[DFT-r2SCAN] Zr2RhCu (space group P21/m): Drude plasma energy ħΩ_p = 2.98 eV, vF,rms = 3.30 ×10⁵ m/s, figure of merit ρ0λ = 19.9 ×10⁻¹⁶ Ω m², minimum unscreened plasma frequency = 2.81 eV, max. plasma freq. = 3.16 eV, product of resistivity and electron mean free path along the most favourable axis = 17.6 ×10⁻¹⁶ Ω m²
[DFT-r2SCAN] Zr3CoNiAuAl3 (space group P-6): Drude plasma energy ħΩ_p = 2.33 eV, vF,rms = 3.26 ×10⁵ m/s, figure of merit ρ0λ = 31.4 ×10⁻¹⁶ Ω m², minimum unscreened plasma frequency = 0.72 eV, max. plasma freq. = 3.91 eV, product of resistivity and electron mean free path along the most favourable axis = 11.4 ×10⁻¹⁶ Ω m²
[DFT-r2SCAN] Y3GaC (space group Imma): Drude plasma energy ħΩ_p = 1.07 eV, vF,rms = 3.85 ×10⁵ m/s, figure of merit ρ0λ = 172 ×10⁻¹⁶ Ω m², minimum unscreened plasma frequency = 1.01 eV, max. plasma freq. = 1.16 eV, product of resistivity and electron mean free path along the most favourable axis = 145 ×10⁻¹⁶ Ω m²
[DFT-r2SCAN] YCo2Al9 (space group P6/mmm): Drude plasma energy ħΩ_p = 2.90 eV, vF,rms = 3.94 ×10⁵ m/s, figure of merit ρ0λ = 25.5 ×10⁻¹⁶ Ω m², minimum unscreened plasma frequency = 2.73 eV, max. plasma freq. = 2.99 eV, product of resistivity and electron mean free path along the most favourable axis = 24.1 ×10⁻¹⁶ Ω m²
[DFT-r2SCAN] ThReB4 (space group Cmmm): Drude plasma energy ħΩ_p = 3.06 eV, vF,rms = 4.41 ×10⁵ m/s, figure of merit ρ0λ = 24.8 ×10⁻¹⁶ Ω m², minimum unscreened plasma frequency = 2.52 eV, max. plasma freq. = 3.62 eV, product of resistivity and electron mean free path along the most favourable axis = 17.9 ×10⁻¹⁶ Ω m²
[DFT-r2SCAN] Y2PdSn4 (space group Amm2): Drude plasma energy ħΩ_p = 3.78 eV, vF,rms = 6.65 ×10⁵ m/s, figure of merit ρ0λ = 25.0 ×10⁻¹⁶ Ω m², minimum unscreened plasma frequency = 2.44 eV, max. plasma freq. = 4.32 eV, product of resistivity and electron mean free path along the most favourable axis = 20.2 ×10⁻¹⁶ Ω m²
[DFT-r2SCAN] Y3Se2S (space group P-3m1): Drude plasma energy ħΩ_p = 5.50 eV, vF,rms = 7.23 ×10⁵ m/s, figure of merit ρ0λ = 12.5 ×10⁻¹⁶ Ω m², minimum unscreened plasma frequency = 5.42 eV, max. plasma freq. = 5.53 eV, product of resistivity and electron mean free path along the most favourable axis = 12.4 ×10⁻¹⁶ Ω m²
[DFT-r2SCAN] Sr4Ag5Zn2 (space group P2/m): Drude plasma energy ħΩ_p = 3.98 eV, vF,rms = 5.72 ×10⁵ m/s, figure of merit ρ0λ = 19.1 ×10⁻¹⁶ Ω m², minimum unscreened plasma frequency = 3.63 eV, max. plasma freq. = 4.20 eV, product of resistivity and electron mean free path along the most favourable axis = 17.7 ×10⁻¹⁶ Ω m²
[DFT-r2SCAN] Ta3CSb (space group Cmcm): Drude plasma energy ħΩ_p = 3.69 eV, vF,rms = 4.55 ×10⁵ m/s, figure of merit ρ0λ = 17.2 ×10⁻¹⁶ Ω m², minimum unscreened plasma frequency = 3.03 eV, max. plasma freq. = 4.11 eV, product of resistivity and electron mean free path along the most favourable axis = 14.4 ×10⁻¹⁶ Ω m²
[DFT-r2SCAN] MgZrAu2Zn2 (space group P-3m1): Drude plasma energy ħΩ_p = 5.21 eV, vF,rms = 6.12 ×10⁵ m/s, figure of merit ρ0λ = 11.9 ×10⁻¹⁶ Ω m², minimum unscreened plasma frequency = 5.08 eV, max. plasma freq. = 5.45 eV, product of resistivity and electron mean free path along the most favourable axis = 11.1 ×10⁻¹⁶ Ω m²
[DFT-r2SCAN] Mn3Rh4Sn (space group I4/mmm): Drude plasma energy ħΩ_p = 4.09 eV, vF,rms = 4.52 ×10⁵ m/s, figure of merit ρ0λ = 15.8 ×10⁻¹⁶ Ω m², minimum unscreened plasma frequency = 3.97 eV, max. plasma freq. = 4.15 eV, product of resistivity and electron mean free path along the most favourable axis = 15.7 ×10⁻¹⁶ Ω m²
[DFT-r2SCAN] TiRhPdZn (space group F-43m): Drude plasma energy ħΩ_p = 4.53 eV, vF,rms = 3.73 ×10⁵ m/s, figure of merit ρ0λ = 9.48 ×10⁻¹⁶ Ω m²
[DFT-r2SCAN] YPd2Ga4 (space group Pnma): Drude plasma energy ħΩ_p = 4.39 eV, vF,rms = 6.18 ×10⁵ m/s, figure of merit ρ0λ = 16.7 ×10⁻¹⁶ Ω m², minimum unscreened plasma frequency = 2.59 eV, max. plasma freq. = 6.15 eV, product of resistivity and electron mean free path along the most favourable axis = 8.79 ×10⁻¹⁶ Ω m²
[DFT-r2SCAN] Ba5Pt2Sn (space group I4/mcm): Drude plasma energy ħΩ_p = 1.55 eV, vF,rms = 2.08 ×10⁵ m/s, figure of merit ρ0λ = 46.5 ×10⁻¹⁶ Ω m², minimum unscreened plasma frequency = 1.24 eV, max. plasma freq. = 1.69 eV, product of resistivity and electron mean free path along the most favourable axis = 39.5 ×10⁻¹⁶ Ω m²
[DFT-r2SCAN] YMg2Ga6 (space group P6/mmm): Drude plasma energy ħΩ_p = 6.34 eV, vF,rms = 9.60 ×10⁵ m/s, figure of merit ρ0λ = 12.6 ×10⁻¹⁶ Ω m², minimum unscreened plasma frequency = 6.11 eV, max. plasma freq. = 6.79 eV, product of resistivity and electron mean free path along the most favourable axis = 10.7 ×10⁻¹⁶ Ω m²
[DFT-r2SCAN] Pt4Zn (space group I4/m): Drude plasma energy ħΩ_p = 3.29 eV, vF,rms = 2.48 ×10⁵ m/s, figure of merit ρ0λ = 14.8 ×10⁻¹⁶ Ω m², minimum unscreened plasma frequency = 3.12 eV, max. plasma freq. = 3.37 eV, product of resistivity and electron mean free path along the most favourable axis = 13.9 ×10⁻¹⁶ Ω m²
[DFT-r2SCAN] Ni4Au2Si7 (space group C2/m): Drude plasma energy ħΩ_p = 4.04 eV, vF,rms = 8.04 ×10⁵ m/s, figure of merit ρ0λ = 25.2 ×10⁻¹⁶ Ω m², minimum unscreened plasma frequency = 2.49 eV, max. plasma freq. = 5.77 eV, product of resistivity and electron mean free path along the most favourable axis = 12.7 ×10⁻¹⁶ Ω m²
[DFT-r2SCAN] Nb2Cr3Ru (space group P63/mmc): Drude plasma energy ħΩ_p = 1.90 eV, vF,rms = 1.44 ×10⁵ m/s, figure of merit ρ0λ = 21.2 ×10⁻¹⁶ Ω m², minimum unscreened plasma frequency = 1.64 eV, max. plasma freq. = 2.34 eV, product of resistivity and electron mean free path along the most favourable axis = 15.0 ×10⁻¹⁶ Ω m²
[DFT-r2SCAN] MoPt2GeSi2 (space group Pmc21): Drude plasma energy ħΩ_p = 3.54 eV, vF,rms = 6.17 ×10⁵ m/s, figure of merit ρ0λ = 25.4 ×10⁻¹⁶ Ω m², minimum unscreened plasma frequency = 2.40 eV, max. plasma freq. = 4.18 eV, product of resistivity and electron mean free path along the most favourable axis = 20.0 ×10⁻¹⁶ Ω m²
[DFT-r2SCAN] CaZrFe4Si4 (space group P4/mmm): Drude plasma energy ħΩ_p = 3.10 eV, vF,rms = 3.47 ×10⁵ m/s, figure of merit ρ0λ = 20.5 ×10⁻¹⁶ Ω m², minimum unscreened plasma frequency = 2.79 eV, max. plasma freq. = 3.25 eV, product of resistivity and electron mean free path along the most favourable axis = 18.7 ×10⁻¹⁶ Ω m²
[DFT-r2SCAN] Ti2Nb3Al3 (space group Pmmm): Drude plasma energy ħΩ_p = 3.30 eV, vF,rms = 3.04 ×10⁵ m/s, figure of merit ρ0λ = 15.2 ×10⁻¹⁶ Ω m², minimum unscreened plasma frequency = 3.02 eV, max. plasma freq. = 3.52 eV, product of resistivity and electron mean free path along the most favourable axis = 13.3 ×10⁻¹⁶ Ω m²
[DFT-r2SCAN] Pd4Cu5As (space group C2/m): Drude plasma energy ħΩ_p = 4.61 eV, vF,rms = 5.66 ×10⁵ m/s, figure of merit ρ0λ = 13.7 ×10⁻¹⁶ Ω m², minimum unscreened plasma frequency = 3.42 eV, max. plasma freq. = 5.68 eV, product of resistivity and electron mean free path along the most favourable axis = 9.12 ×10⁻¹⁶ Ω m²
[DFT-r2SCAN] AgCuSe3 (space group C2/c): Drude plasma energy ħΩ_p = 2.02 eV, vF,rms = 3.09 ×10⁵ m/s, figure of merit ρ0λ = 39.6 ×10⁻¹⁶ Ω m², minimum unscreened plasma frequency = 1.68 eV, max. plasma freq. = 2.34 eV, product of resistivity and electron mean free path along the most favourable axis = 32.1 ×10⁻¹⁶ Ω m²
[DFT-r2SCAN] CoNi6Cu2 (space group P-6m2): Drude plasma energy ħΩ_p = 6.37 eV, vF,rms = 4.33 ×10⁵ m/s, figure of merit ρ0λ = 6.76 ×10⁻¹⁶ Ω m², minimum unscreened plasma frequency = 5.05 eV, max. plasma freq. = 6.93 eV, product of resistivity and electron mean free path along the most favourable axis = 5.35 ×10⁻¹⁶ Ω m²